First-principles data

When the band of the bend of OH bonded to two Hf (mixed with the symmetric Hf-O stretch of OH bonded to two Hf; antisymmetric Hf-O stretch of O bonded to four Hf; the 7th highest in wavenumber of 7 such; one mode per cell) at the reacting site before the step O-H* + O-Hf(OH)3* → (O)2Hf(OH)2* + H2O (earlier: HfCl4 binds at O-H and loses Cl as HCl, then H2O replaces the grafted group's Cl with OH, releasing HCl (three times)) on hydroxylated (-111) surface of monoclinic HfO2 with 2.3 terminal OH/nm² and 2.3 bridging OH/nm² (1.3 nm² per periodic cell) is calculated with DFT (PBEsol) (remark: not checked against measurements; less sure, as it couples to atoms that were held), the IR intensity per cell with the field normal to the surface is 0.3 km/mol.
We ran r2SCAN on HSE06 geometries on the Zn_Ga-Mg_Ga associate in Ga1 N1 (charge 0, spin 1, about Cs symmetry, nucleus: Ga with 4 N at 1.91 to 1.96 Å, 3.88 Å from the atom with the most spin, mean of 2 alike) (remark: probably depends on the cell's size; the isotropic part lacks core polarization; in a test radical the isotropic part was over 25% off the all-electron value) and found that its isotropic hyperfine parameter a(⁶⁹Ga) is -18.7 MHz and its Ga-69 dipolar hyperfine constant A_dip (A∥ = A_iso + 2A_dip) is 1.04 MHz.
We ran ωB97M-V/SMD//B3LYP-D4 on the sixth transition state in the aqueous cleavage of the Si-N bond of Si(NH2)F2-NHSiH3 (a cluster model of silicon nitride) by water (helped by NH3) (3 further explicit waters, etchant at 1 mol/L, associative path; at this point: Si-N breaks) and found that its Wiberg bond order between the central Si and the leaving N is 0.14, its IAO atomic charge at the Si centre is 1.91 e and its leaving-nitrogen IAO charge is -0.99 e.
We ran LAK on r2SCAN geometries on an O atom (bonded to 1 In, 1 Ga and 1 Zn at 1.80 to 2.20 Å) in amorphous In-Ga-Zn oxide (In:Ga:Zn = 2:1:2) (defect-free, quenched sample 7) (remark: such values missed their lab check; a learned potential made the glass; the sign means little, as η is near 1) and found that its ¹⁷O quadrupole coupling constant (C_Q) is 3.35 MHz.
We ran r2SCAN molecular dynamics on one impact of a neutral 15 eV Ar atom on unterminated amorphous Al2O3 (incidence along the surface normal, impact parameter 0.79 Å with respect to O at 0.6 Å depth and 0.88 Å with respect to Al at 1.2 Å depth, surface temperature 0 K, depth counted downward from the top host atom) (remark: the total energy wasn't well conserved; one trajectory, not a mean; a learned potential made the glass) and found that its instantaneous slab kinetic energy (t = 1.3 fs) is 0.00 eV, its instantaneous slab kinetic energy (t = 8.9 fs) is 0.00 eV, its instantaneous slab kinetic energy (t = 16.7 fs) is 0.08 eV, its instantaneous slab kinetic energy (t = 25.4 fs) is 2.16 eV, its instantaneous slab kinetic energy (t = 34.2 fs) is 3.93 eV and its instantaneous slab kinetic energy (t = 46.5 fs) is 7.88 eV.
When vacancy-assisted K migration in Ru (P6_3/mmc, No. 194) (replacing ruthenium, with a ruthenium-site vacancy as its partner) is calculated with DFT (r2SCAN), the Bader charge on K at the saddle point is 0.51 e, the μ(K) at the transition state is 0 Bohr magnetons, the defect relaxation volume in the saddle-point configuration is 6.8 Å^3 and the shortest K–Ru separation in the transition-state geometry is 2.62 Å.
When an O atom (bonded to 2 In and 2 Zn; to 3 In and 2 Zn without the defect; 2.79 Å from the defect) at an O vacancy with one H 3.4 Å away (charge -1; as H on metal; the missing O was bonded to 3 In and 1 Zn; the metals nearest to the vacant site are In at 1.7 Å, Zn at 2.0 Å, Zn at 2.2 Å, Zn at 2.7 Å and Zn at 3.0 Å) in amorphous In-Zn mixed oxide with a molar In-to-Zn ratio of 1:3 is calculated with LAK on r2SCAN geometries (remark: such values missed their lab check; a learned potential made the glass; it may ionize in a larger cell; metals trap two of the electrons, and in HSE06 such forms are almost never as stable as charge +1), the ¹⁷O quadrupole coupling constant (C_Q) is 2.69 MHz.
When an O atom (bonded to 4 In; 3.58 Å from the defect) at interstitial H (charge -1; as a hydroxyl; nearest metals In at 2.6 Å, In at 3.0 Å, In at 3.0 Å, In at 3.3 Å and In at 3.3 Å) in amorphous In-Zn mixed oxide with a molar In-to-Zn ratio of 5:1 is calculated with DFT (r2SCAN) (remark: such values missed their lab check; a learned potential made the glass; the structure isn't a minimum in HSE06; it may ionize in a larger cell; metals trap two of the electrons, and in HSE06 such forms are almost never as stable as charge +1; includes a lasting rearrangement of the glass), the ¹⁷O quadrupole coupling constant (C_Q) is 2.01 MHz and the η (EFG) is 0.61.